DFT results

Formula & Symmetry & Method & Formation energy from the elements [eV/atom] \\
\hline
hexagonal TaMn2AlC2 & P63/mmc & r2SCAN meta-GGA & -0.29 \\